Computed values

According to WC, HfAuCuIn(110) surface [No. 216] (9.2-Å-thick slab) (remark: doubtful: it includes the strain energy of another functional's geometry) has a γ_surf of 1.39 J m-2.
At the GGA-PBEsol level, the point defect F_O (4-fold site) in Zr3SiO8 [No. 121] (1/32 substitution) (remark: doubtful: the moment doesn't fit the electron count, so bands are partly filled on this k-mesh) shows a total spin moment per cell of 0.677 Bohr magnetons and a largest local spin magnetic moment μ_spin of 0.144 Bohr magnetons.
At the PET-OMat-S (machine-learned potential) level, Ta3Nb2VC6 [No. 12] shows a polycrystalline shear modulus in the Voigt-Reuss-Hill approximation of 167.3 GPa, a modulus of elasticity (Hill average) of 422.1 GPa, a Hill-averaged Poisson ratio of 0.262, a polycrystalline longitudinal sound velocity of 6.953 km/s, an isotropic aggregate VS of 3.950 km/s and a Debye characteristic temperature from elastic data of 588.0 K.
According to r²SCAN, the point defect Ti_V in Rb2LiVF6 [No. 225] (1/4 substitution) (remark: doubtful: the average over energy may be far from the value at the Fermi level itself, and can even change the other way) has an electronic density of states near the Fermi level (within about 0.4 eV) of 0.320 states/eV per atom.
At the r2SCAN+rVV10 level, the point defect Ta_i⁰ in HfTa3C2 [No. 194] (relative to the pure elements, supercell of 48 atoms) shows a formation energy of 6.63 eV.
According to HSE, the point defect S_O in Hf3ZrO [No. 221] (1/8 substitution) has a substitution energy of 2.45 eV.
According to GGA-PBEsol, ZrV4Ru5 [No. 123] (remark: without LO-TO splitting) has a highest optical phonon frequency at Γ of 287 cm^-1.
According to PET-OMAD-S (machine-learned potential), Sc2Pd4ZnIn [No. 166] has a minimum optical phonon frequency ω_min at the Γ point (imaginary modes negative) of 61.16 cm^-1.
At the r2SCAN+rVV10 level, the (111) surface of WIr3 [Pm-3m] (8.9 Å film) shows an E_vac − EF of 5.48 eV.
At the r²SCAN level, Ta2CrPd9 [No. 123] shows an electronic density of states near the Fermi level (within about 0.4 eV) of 0.386 states/eV per atom, a spin polarization near EF of 40.93 % and a largest local spin magnetic moment μ_spin of 3.821 Bohr magnetons.
According to DFT-LDA, the point defect Hf_Ti (6-fold site) in η-Ti4Cu2O (1/16 substitution) has an electronic density of states near the Fermi level (within about 0.4 eV) of 0.975 states/eV per atom, a total spin moment per cell of 0.001 Bohr magnetons and a largest local spin magnetic moment μ_spin of 0.000 Bohr magnetons.
At the HISS level, the point defect Al_Ga in FeSi-type PdGa (1/16 substitution) shows an electronic density of states near the Fermi level (within about 0.4 eV) of 0.231 states/eV per atom.
At the AM05 level, RbAlC2O6 [No. 148] shows a calculated largest energy gap near the Fermi level of 4.665 eV and a calculated E_LUMO − E_HOMO of 4.665 eV.
According to mBEEF, Sc2VAsO8 [No. 119] has an average electron effective mass of 2.00 m₀.
According to GGA-PBEsol, Co3Cu [No. 59] has a bulk modulus of 221 GPa.
At the HSE level, the point defect V_C⁰ (site 5 of 6) in WMoSi4C6 [No. 156] (relative to the pure elements, supercell of 48 atoms) (remark: doubtful: it includes the strain energy of another functional's geometry) shows a formation energy of 1.74 eV.
At the HSE level, HfAuIn [No. 63] shows an electronic density of states near the Fermi level (within about 0.2 eV) of 0.291 states/eV per atom.
At the r²SCAN level, FePtCu2(100) surface [No. 119] (5.5-Å-thick slab) shows a net magnetic moment μ of 0.91 μ_B/atom.
According to r²SCAN, P substituting for S (site 6 of 6) in MgPb3Sn2S6 [P3m1] (1 in 18) (remark: doubtful: the cells may differ in a second way, such as a distortion that only some of them made, so their differences needn't come from the stated change) has a calculated largest energy gap near the Fermi level of 0.332 eV and a calculated E_LUMO − E_HOMO of 0.000 eV.
At the r2SCAN+SOC level, W2Ni5Pt [No. 115] (two solute atoms far from each other) (remark: doubtful: the average over energy may be far from the value at the Fermi level itself, and can even change the other way) shows an electronic density of states near the Fermi level (within about 0.4 eV) of 0.358 states/eV per atom.
At the DFT-LDA level, Zr3NiCu2Al3(10-10) surface [No. 189] (22.5-Å-thick slab) shows an electronic density of states near the Fermi level (within about 0.2 eV) of 0.645 states/eV per atom.
According to r²SCAN, the point defect Zr_Al⁰ in ZrTa2Al4 [No. 139] (relative to the pure elements, supercell of 28 atoms) has a formation energy of 1.91 eV.
At the MGGAC level, the point defect V_Cs⁰ in CsCO3 [No. 167] (40-atom supercell) (remark: doubtful: the moment doesn't fit the electron count, so bands are partly filled on this k-mesh) shows a calculated largest energy gap near the Fermi level of 1.431 eV and a calculated E_LUMO − E_HOMO of 0.000 eV.
At the BEEF-vdW level, a neutral Co vacancy (site 3 of 3) in La2Co3NiSi4 [P-4m2] (30-atom cell, from the pure elements) (remark: doubtful: it includes the strain energy of another functional's geometry) shows a formation energy of 1.58 eV.